DFT results

r2SCAN+rVV10 gives the band of the Si-O stretch of O bonded to C and Si (mixed with the C-C stretch of CH3 bonded to C; one mode per cell) at the reacting site after the step O-H* + SiMe3(OEt) → O-SiMe2(OEt)* + CH4 on amorphous SiO2 with 4.1 OH per nm² (1.5 nm² cell) (remark: not checked against measurements; one small patch, and a learned potential made the glass; the product may have lower forms) an out-of-plane IR intensity per cell of 3.3 km/mol.
HSE06 on r2SCAN geometries gives the nearest metal to an H on metal at interstitial H (charge -1) in non-crystalline In-Ga oxide of metal composition In:Ga = 1:2 (remark: such values missed their lab check, which had only other elements; a learned potential made the glass; some sites include a lasting rearrangement of the glass; most sites probably have a lower form) an average magnitude of C_Q = e²qQ/h for ¹¹⁵In over 10 sites where the species is In of 289 MHz, a min. absolute ¹¹⁵In QCC (C_Q, 10 In sites) of 213 MHz, a largest ¹¹⁵In NMR quadrupolar coupling magnitude C_Q among 10 sites where the atom in question is indium of 413 MHz, a spread (1 s.d.) in the absolute value of the nuclear quadrupole coupling constant C_Q of ¹¹⁵In among 10 sites where the atom is indium of 67 MHz, a site-averaged ¹¹⁵In quadrupolar coupling magnitude abs(C_Q) over 3 sites bonded to 4 O and 1 H of 253 MHz and a site-averaged ¹¹⁵In quadrupolar coupling magnitude abs(C_Q) over 6 sites bonded to 5 O and 1 H of 287 MHz.
PBE0-D3(BJ)/SMD//B3LYP-D4 with no outer waters predicts that the aqueous equilibrium [Ge(OH)5]⁻ + C4H6O5 ⇌ [Ge(C4H4O5)(OH)3]⁻ + 2 H2O (ligand, in any protonation state: L-malate) (remark: not checked against measurements, and ωB97M-V/SMD's mean absolute error on binding constants is 9.3 log units) has a log K$_{eq}$ at 25 °C of 12.9.
LAK ΔSCF on r2SCAN geometries gives an O atom (bonded to 2 Zr at 1.91 to 2.05 Å with an angle of 139°; 1.6 Å from the defect's centre; 2.6 Å into the monoclinic ZrO2(010) from the electrode's outer plane) at an O vacancy (4.2 Å into the monoclinic ZrO2(010) from the electrode's outer plane) in a stack of TiN(001)/m-ZrO$_{2}$(010)/TiN(001) stack with 5.5 extra O atoms per nm² (remark: atoms' shifts narrowly missed their lab check; one small model of the interface; the oxide's binding energies are probably too high) an O 1s XPS peak position in binding energy (E$_{F}$ = 0, calibrated to one measured peak) of 530.70 eV.